r²SCAN+rVV10 predicts that C18H10F2N2O [P-1] has a hole effective mass at 15° from [011] of 5.2 m_e, a hole effective mass at 26° from [1−10] of 20 m_e and a hole effective mass at 7° from [11−1] of 46 m_e.
r²SCAN+U+rVV10 shifted to the HSE06 gap gives Cl8Fe2Rh [Cm] a calculated absorption edge offset above E_g of 0.12 eV, a photon energy hν at the 10 per micron onset of direct absorption of 1.40 eV, a direct contribution to the absorption coefficient at 589 nm of 4.5 per μm and a maximum theoretical PV efficiency for a 0.5-micrometer-thick absorber (direct absorption only) of 24.3 %.
r²SCAN gives Sc8RuAg2 [C2/m] an absorption cross section per unit volume of a small sphere in water from 400 to 700 nm of 17 μm²/μm³ and an absorption cross section per unit volume of a small sphere in water from 700 to 1350 nm of 5.6 μm²/μm³.
r²SCAN+U predicts that InMoO6Sr2 [P21/c] has an electron effective mass m_n* (density of states) of 2.3 m_e, a 300 K effective density of conduction-band states N_C of 8.5e+19 cm⁻³, an energy separation to the next conduction band of the same spin of 0.00 eV, an energy separation to the opposite-spin conduction band minimum of 0.58 eV, a m_h* of 4.5 m_e and a m_h* (DOS) of 3.9 m_e.
r²SCAN predicts that Al2CuPd [P4/mmm] has an unscreened plasma energy of the conduction electrons of 6.77 eV, a minimum unscreened plasma energy over polarizations of 6.15 eV, a ħω of the lowest plasmon of 17.50 eV, a −ε_1/ε_2 at 633 nm of 0.09, a percentage of solar radiation absorbed by an opaque slab of 35 % and a luminous transmittance of a 10 nm thick film of 20 %.
r²SCAN + spin-orbit coupling gives W3Cr13 [Amm2] a MAE per unit volume of 1.51 MJ/m³ and a magnetic anisotropy energy (MAE) of 0.16 meV per magnetic atom.
r²SCAN gives Sc4NiCu2Zn [R-3m] an absorption cross section per unit volume of a small sphere in water from 400 to 700 nm of 23 μm²/μm³ and an absorption cross section per unit volume of a small sphere in water from 700 to 1350 nm of 10 μm²/μm³.
r²SCAN predicts that Ge3SSc8Se4 [R-3m] has a Sc–Ge nearest-neighbor distance of 2.67 Å, a Sc–S nearest-neighbor distance of 2.69 Å and a Sc–Se nearest-neighbor distance of 2.78 Å.
r²SCAN predicts that NaRuO2 [C2/m] has a heat of formation of -1.3 eV per atom.
r²SCAN gives KCoZrS3 [Cmcm] a volume of 22 Å³ per atom.
r²SCAN gives CrNi2Pt3 [Cmmm] a Bader volume averaged over Cr sites of 9.4 Å³, a Bader volume averaged over Ni sites of 10.2 Å³ and a Bader volume averaged over Pt sites of 17.0 Å³.
r²SCAN+rVV10 gives Zn2(O2)F4 [C2/m] a m_h* (∥ b) of 49 m_e.